Computed values

When bis(cyclopentadienyl)ruthenium adsorbed on methylated amorphous SiO2 (a model of SiOCH), with 2.8 Si-CH3 and 1.4 OH per nm² (1.45 nm² cell) is calculated with HSE06-D3(BJ)//r²SCAN+rVV10 (remark: not checked against measurements; one patch of a glass that a learned potential made; the slab may have a lower form), the ΔE_ads for the molecularly adsorbed state (negative = stable) is -0.84 eV.